Computed values

[r²SCAN] cubic Ca₂MgAl (Fm-3m): average Bader charge of Ca = 1.25 e, average Bader charge of Mg = -0.32 e, average Bader charge of Al = -2.17 e